trigonal Ga₅AlN₄P₂ (space group P3m1) by PBEsol => density of electronic states g(E) within roughly 0.4 eV on either side of the Fermi level 0.063 states/eV per atom
orthorhombic ordered Mg₀.₅Cd₀.₅ (space group Amm2) by r2SCAN => density of electronic states g(E) within roughly 0.4 eV on either side of the Fermi level 0.252 states/eV per atom
cubic ordered ZnSe₀.₇₅S₀.₂₅ (space group Pm3̄m) by r2SCAN => density of electronic states g(E) within roughly 0.4 eV on either side of the Fermi level 0.279 states/eV per atom, highest Γ-point phonon frequency of the simulation cell 187.2 cm-1
TiTaCN (space group R3m), neutral N vacancy, 28-atom cell by PBEsol => density of electronic states g(E) within roughly 0.4 eV on either side of the Fermi level 0.357 states/eV per atom
tetragonal Pt₅TlSi (space group P4/mmm), Tl-site In (In(Tl)), at a (001) biaxial strain of +2.25% (ordered structure's axes), site fraction 1/4 by PBEsol (remark: doubtful) => density of electronic states g(E) within roughly 0.4 eV on either side of the Fermi level 0.458 states/eV per atom
Al2Cd (space group I4/mmm), neutral Cd vacancy, 27-atom cell by PBE+D4 => density of electronic states g(E) within roughly 0.4 eV on either side of the Fermi level 0.434 states/eV per atom
SnPbGe2 (space group P-4m2), P substituting for Ge, 6.25% P by AM05 => density of electronic states g(E) within roughly 0.4 eV on either side of the Fermi level 0.139 states/eV per atom
cubic Laves phase ZrMo₂ by AM05 => density of electronic states g(E) within roughly 0.4 eV on either side of the Fermi level 0.645 states/eV per atom
AlB2-type YB2 (space group P6/mmm), neutral B vacancy, under -1% of biaxial strain in the (0001) plane, 36-atom cell by r2SCAN => density of electronic states g(E) within roughly 0.4 eV on either side of the Fermi level 0.321 states/eV per atom
monoclinic Nb₂W₂SSe₇ (space group Pm), Se-site Sb (Sb(Se)) (site 7 of 7), 14.3% Sb substitution by r2SCAN+rVV10 => density of electronic states g(E) within roughly 0.4 eV on either side of the Fermi level 0.336 states/eV per atom
trigonal EuGaAl₂As (space group P3m1), Al-site Hg (Hg(Al)) (7-fold site), 1-in-12 replacement by r2SCAN (remark: doubtful) => density of electronic states g(E) within roughly 0.4 eV on either side of the Fermi level 0.600 states/eV per atom, spin polarization near the Fermi level 66.21 %
fcc technetium by r2SCAN => density of electronic states g(E) within roughly 0.4 eV on either side of the Fermi level 1.028 states/eV per atom
Ta3NbCr8 (space group P3m1) by r2SCAN => density of electronic states g(E) within roughly 0.4 eV on either side of the Fermi level 0.868 states/eV per atom, mixing enthalpy with respect to P63/mmc TaCr₂ and P63/mmc NbCr₂ 0.163 meV per atom
rhombohedral Li₄PdCdIn₂ (space group R3m), Cd-site Au (Au(Cd)), 1-in-4 replacement by PBE => density of electronic states g(E) within roughly 0.4 eV on either side of the Fermi level 0.340 states/eV per atom
TaMoN (space group P4/nmm) by LDA => density of electronic states g(E) within roughly 0.4 eV on either side of the Fermi level 0.283 states/eV per atom
ZrTe (space group P-6m2) by PBE => density of electronic states g(E) within roughly 0.4 eV on either side of the Fermi level 0.286 states/eV per atom, GH 56.28 GPa, E_Hill 141.0 GPa, C11 130.4 GPa, C12 57.50 GPa, C13 79.91 GPa
bcc Fe (space group Im-3m), Ni substituting for Fe, 1 in 32 by r2SCAN => density of electronic states g(E) within roughly 0.4 eV on either side of the Fermi level 0.639 states/eV per atom, spin polarization near the Fermi level -36.58 %, total spin magnetic moment of the cell 80.01 μ_B, maximum local spin moment 2.737 μ_B
orthorhombic WMo₂VS₈ (space group Pmm2), S-site As (As(S)) (next to 1 Mo and 2 W), 6.25% As substitution by PBE+D3(BJ) (remark: doubtful) => density of electronic states g(E) within roughly 0.4 eV on either side of the Fermi level 0.366 states/eV per atom
cubic LiMg₂Ga (space group Fm3̄m) by PBE+D3(BJ) => density of electronic states g(E) within roughly 0.4 eV on either side of the Fermi level 0.269 states/eV per atom
orthorhombic HfZrTi₂Si₈ (space group Amm2), neutral Si vacancy (V(Si)) (site 6 of 6), 36 atoms/cell by PBEsol => density of electronic states g(E) within roughly 0.4 eV on either side of the Fermi level 0.286 states/eV per atom
tetragonal Nb₂Cr₂CN (space group P4mm), Cr-site Al (Al(Cr)) (next to 1 C), 1-in-8 replacement by PBEsol => density of electronic states g(E) within roughly 0.4 eV on either side of the Fermi level 0.549 states/eV per atom, total spin magnetic moment of the cell 0.099 μ_B, maximum local spin moment 0.048 μ_B
tetragonal tungsten silicide, Si-site Ga (Ga(Si)), 10% Ga doping, -0.5% biaxial strain in the (001) plane by PBEsol => density of electronic states g(E) within roughly 0.4 eV on either side of the Fermi level 0.209 states/eV per atom
triclinic Ni₄Bi₃AsP₄ (space group P1) by r2SCAN => density of electronic states g(E) within roughly 0.4 eV on either side of the Fermi level 0.360 states/eV per atom
rhombohedral CuZnSe₂ (space group R3m), Se-site P (P(Se)) (next to 3 Cu and 1 Zn), 25% P substitution by optB88-vdW => density of electronic states g(E) within roughly 0.4 eV on either side of the Fermi level 0.571 states/eV per atom